Simulation summary

Within WC, CaYPt4Ga2 (space group P-6m2) is found to have a density of states within about 0.2 eV of the Fermi energy of 0.458 states/eV per atom.

Within r2SCAN+D3(BJ), tetragonal AgHfZr2 (space group P4/mmm) is found to have a density of states within about 0.2 eV of the Fermi energy of 0.765 states/eV per atom and a mean Fermi velocity ⟨v_F⟩ of 2.948 10⁵ m/s.

Hf4AgCu (space group P4/mmm) was studied in vdW-DF-cx, where its density of states within about 0.2 eV of the Fermi energy equals 0.523 states/eV per atom.

CrB-type VB (space group Cmcm) (-0.8% uniaxial strain along [010]) was studied in DFT (LDA), where its density of states within about 0.2 eV of the Fermi energy equals 0.306 states/eV per atom and its mean Fermi velocity ⟨v_F⟩ equals 3.950 10⁵ m/s.

tetragonal GeLaPd2Si (space group I4mm) was studied in hybrid DFT (HSE06), where its density of states within about 0.2 eV of the Fermi energy equals 0.386 states/eV per atom, its G_H equals 52.80 GPa, its polycrystalline Young's modulus (Hill) equals 138.2 GPa, its elastic tensor component C11 equals 192.8 GPa, its elastic tensor component C12 equals 62.65 GPa and its elastic tensor component C13 equals 97.09 GPa.

trigonal CdPSb (space group P3m1) was studied in optB88-vdW, where its density of states within about 0.2 eV of the Fermi energy equals 0.374 states/eV per atom, its G_H equals 18.39 GPa, its polycrystalline Young's modulus (Hill) equals 47.57 GPa, its elastic tensor component C11 equals 73.97 GPa, its elastic tensor component C12 equals 16.37 GPa and its elastic tensor component C13 equals 27.63 GPa.

tetragonal Fe2MoNi (space group P4/mmm) (under 2.5 GPa) was studied in DFT-PBEsol, where its density of states within about 0.2 eV of the Fermi energy equals 0.897 states/eV per atom, its mean Fermi velocity ⟨v_F⟩ equals 2.608 10⁵ m/s, its spin polarization near the Fermi level equals -27.31 % and its maximum site-projected spin moment equals 1.034 μ_B.

Within DFT (LDA), monoclinic AgAu2In2Ni (space group C2) ((010) in-plane biaxial strain of +3%, no out-of-plane cell relaxation) is found to have a density of states within about 0.2 eV of the Fermi energy of 0.456 states/eV per atom.

Within MS-PBEl, hexagonal CoIrNb (space group P63/mmc) (+2.4% uniaxial strain parallel to [11-20]) is found to have a density of states within about 0.2 eV of the Fermi energy of 0.747 states/eV per atom, a total energy per atom referenced to zero strain of 8.675 meV per atom and a uniaxial stress (+ tensile, − compressive) of 8.501 GPa.

Within BLYP, rhombohedral AsIn5N2P2 (space group R3m) is found to have a density of states within about 0.2 eV of the Fermi energy of 0.082 states/eV per atom.

trigonal Al3Ni2Ti (space group P-3m1) (fixed CoNi2Al3 cell) was studied in DFT (r2SCAN), where its density of states within about 0.2 eV of the Fermi energy equals 0.465 states/eV per atom, its direction-averaged ω_p equals 4.675 eV, its unscreened plasma energy in the basal plane equals 4.323 eV, its free-carrier plasma energy in the c direction equals 5.309 eV, its direction-averaged resistivity scaling figure of merit (ρ_0λ) equals 10.72 10⁻¹⁶ Ω m² and its ρ_0λ within the basal plane equals 12.22 10⁻¹⁶ Ω m².

Within hybrid DFT (HSE06), cubic AlRu2Si (space group Fm-3m) (+1% axial strain along [110] at fixed cross-section) is found to have a density of states within about 0.2 eV of the Fermi energy of 0.217 states/eV per atom, a mean Fermi velocity ⟨v_F⟩ of 10.41 10⁵ m/s, a total energy per atom referenced to zero strain of 1.600 meV per atom and a uniaxial stress (+ tensile, − compressive) of 4.195 GPa.